Calculated properties

In the lab, Ga0.6In0.4P (alloy, F-43m) shows a band gap of 1.85 eV (approximate; 30-35 nm film made by In ion implantation of GaP(111) and annealing). DFT-PBEsol predicts that the (11-20) surface of In2Ga3P5 (R3m) (4.0 Å film) has a calculated direct band gap of 1.925 eV.
PBE+D3(BJ) gives a sheet of Sb2STe2 (C2/m) (1 layer) an energy of cleavage of 0.47 J/m2.
DFT-PBEsol predicts that CrB-type tantalum monoboride(001) surface (4.7 Å film) has a surface energy per unit area of 3.85 J/m2.
DFT (LDA) predicts that NbWC (P3m1) has an average DOS within approximately ±0.2 eV of the Fermi level of 0.360 states/eV per atom and a mean Fermi speed of 6.293 10⁵ m/s.
optB88-vdW predicts that a neutral W vacancy in MoWS₂Te₂ (P6̄m2) (under -0.75% of biaxial strain in the (0001) plane (on the ordered crystal's own axes), 24-atom cell) has a calculated E_LUMO − E_HOMO of 0.000 eV.
PET-OMat-S (machine-learned potential) gives LaAc₃ (Pm3̄m) a bulk modulus B0 of 23 GPa.
PET-OMAD-S (machine-learned potential) predicts that a Ga-for-Ge substitution (site 2 of 3) in GeSi₃ (R3) (1 in 6) has a ΔE_sub of 0.36 eV.
DFT-PBEsol predicts that Si₃C₂Ge(100) surface (Imm2) (4.7 Å film) has a surface energy per unit area of 1.84 J/m2.
DFT-PBE predicts that Ta substituting for Zr in ZrVF6 (I4/mmm) (1 in 4) has a net spin magnetic moment per cell of 1 μ_B and a highest spin magnetic moment among all atomic sites of 2.857 μ_B.
DFT-PBEsol predicts that the (11-20) surface of CdHgSTe (P3m1) (6.7 Å film) (remark: doubtful: it includes the strain energy of another functional's geometry) has a surface energy per unit area of 0.19 J/m2.
mBJ gives a Ge-for-Ga substitution in AlGaN₂ (R3̄m) (6.25% Ge) a calculated maximum bandgap in the neighbourhood of the Fermi energy of 3.006 eV and a calculated E_LUMO − E_HOMO of 0.000 eV.
DFT (LDA) gives Au₃MgZn₂ (P3̄m1) (remark: doubtful: it includes the strain energy of another functional's geometry) an enthalpy of formation of -0.37 eV/atom.
PET-OMat-S (machine-learned potential) gives CoCuSi2 (Pmn21) (remark: doubtful: it relaxed to a cell whose proportions differ from the given one's by over 8%; without LO-TO splitting) an ω_max(Γ) of 397 cm-1.
DFT-PBE gives MgZnSi₂O₆ (R3) a calculated density of 4.429 g/cm^3, a mean nearest-neighbour (NN) spacing of 1.849 angstrom, a cell parameter a of 4.935 angstrom, a c lattice constant of 12.90 angstrom, a mean nearest-neighbour (NN) distance of zinc for a coordination number of 3 of 1.928 angstrom and a mean nearest-neighbour (NN) distance of magnesium for a coordination number of 3 of 1.990 angstrom.
DFT-r2SCAN gives hafnium zirconate (I4₁/a) (remark: doubtful: it includes the strain energy of another functional's geometry) a ΔE_mix vs. P42/nmc ZrO₂ and P42/nmc HfO₂ of 0.862 meV per atom.
rev-vdW-DF2 predicts that a 2D sheet of CdCl2-type cobalt dichloride (1 layer) has an energy of cleavage of 0.24 J/m2.
DFT-PBE gives a Ni-for-Co substitution (site 4 of 4) in Co₈GeSi₇ (R3) (1 in 16) (remark: doubtful: it includes the strain energy of another functional's geometry) a ΔE_sub of 0.10 eV.
MACE-MPA-0 (machine-learned potential) predicts that Ru₃Pt(100) surface (Imm2) (6.8 Å film) has a surface energy per unit area of 2.76 J/m2.
DFT-r2SCAN gives a Bi-for-Te substitution in a sheet of Hf₃S₂Se₂Te₂ (1 in 6) an average DOS within approximately ±0.4 eV of the Fermi level of 0.143 states/eV per atom.
DFT-PBEsol gives In₃Al₃P₂Sb₄ (Cm) a calculated E_gap of 0.00 eV.
MACE-MPA-0 (machine-learned potential) predicts that neutral antisite Ge on the Si sublattice in Ge₇Si (R3m) (32-atom cell, Si-rich) has a formation energy E_f of -0.09 eV.
DFT-HSE06 gives a Nb-for-Ta substitution in LaAgTa₂O₇ (I4̄m2) (1 in 8) a calculated maximum bandgap in the neighbourhood of the Fermi energy of 2.570 eV and a calculated E_LUMO − E_HOMO of 2.570 eV.
DFT-PBEsol predicts that a neutral Si vacancy in GeSiO4 (Pc) (24-atom cell) has an average outward relaxation of the first-neighbor shell around the defect of -0.252 angstrom and a largest displacement of a host atom of 0.733 angstrom.
DFT-PBE predicts that bcc indium metal(111) surface (8.8 Å film) has a mean nearest-neighbour (NN) spacing of 3.237 angstrom, a film thickness (nucleus to nucleus) of 7.325 angstrom and a shortest nearest-neighbor distance of 3.204 angstrom.